According to r2SCAN+rVV10, PtAg3SbTe4 (P63/mmc) has a V/N of 26.1 Å^3/atom.
At the DFT-r2SCAN level, LiMg7Fe8Ge8 (P4mm) shows a V/N of 15.9 Å^3/atom.